DFT results

ωB97X-V predicts that the product complex for the gas-phase ligand-exchange reaction MoH2Cl3 + AlH3 → MoH3Cl2 + AlH2Cl (spin multiplicity 2) has a sum of Hirshfeld atomic charges Σq over the fragment from reactant 1 of -0.09 e and an integrated spin density on the atoms of reactant 1 of 0.97. ωB97X-V predicts that an intermediate of the gas-phase insertion Ru(CH3)Cp(CO)2 + SiF2 → Ru(SiF2CH3)Cp(CO)2 (singlet state, old and new bonds both present) has a sum of Hirshfeld atomic charges Σq over the fragment from reactant 1 of 0.09 e.